DFT results

Task: estimate the r2SCAN result for Rb1 S8 V5 (Cm).
Answer: mean Bader atomic volume of rubidium 24.3 Å3, mean Bader atomic volume of vanadium 9.6 Å3 and mean Bader atomic volume of sulfur 23.5 Å3

Q: What does r2SCAN give for Ag3 Ga8 Sr3 (Immm)?
A: The mean Bader atomic volume of strontium is 18.4 Å3, the mean Bader atomic volume of silver is 22.2 Å3 and the mean Bader atomic volume of gallium is 21.3 Å3.